First-principles data

Crystal; Symmetry; System; Theory; Result
trigonal strontium magnesium arsenide SrMg2As2; P-3m1; -; r2SCAN; "volumetric mass density 3.81 g cm⁻³; formation energy ΔEcp relative to the most competing phases -126 meV/atom; E_coh 3.35 eV per atom"
tetragonal sodium aluminum telluride NaAlTe2(100) slab; I4/mcm; -; r2SCAN; surface energy γ 0.15 J m⁻²
monoclinic Ti5Nb intermetallic; Cm; -; r2SCAN; volume per atom 17.4 Å^3/atom
monoclinic bismuth magnesium tin oxide Bi2MgSnO6; P21/c; neutral missing Bi atom; r2SCAN; ΔM_tot per vacancy 1 μB
tetragonal TcCo5Ga4 intermetallic; P4/mmm; -; r2SCAN; "largest site-resolved magnetic moment 1.54 μB; saturation magnetisation μ_0M_s 0.44 T; Fermi-level spin polarization magnitude 13 %"
monoclinic molybdenum aluminum germanide Mo3Al4Ge2; C2; -; r2SCAN; "volumetric mass density 6.65 g cm⁻³; formation energy ΔEcp relative to the most competing phases 45 meV/atom; E_coh 4.59 eV per atom; DOS at EF 0.33 per eV per atom"
monoclinic Sc5Cu2 intermetallic; C2/c; (311)-oriented surface; r2SCAN; vacuum work function 2.88 eV
tetragonal ordered Ba0.5Sr0.5TiO3(211) slab; I4mm; -; r2SCAN; surface energy γ 1.12 J m⁻²
orthorhombic yttrium silver selenide YAgSe2(012) slab; P212121; -; r2SCAN; surface energy γ 0.55 J m⁻²
orthorhombic thallium cadmium iodide TlCdI3; Pnma; -; r2SCAN; formation energy from the elements -0.74 eV per atom
orthorhombic strontium gallium oxide Sr2Ga2O5; Pbca; neutral missing O atom, O-rich limit; r2SCAN; formation enthalpy 4.38 eV
tetragonal Na2SnBi intermetallic; P4/mmm; -; r2SCAN+rVV10; formation energy from the elements -0.30 eV per atom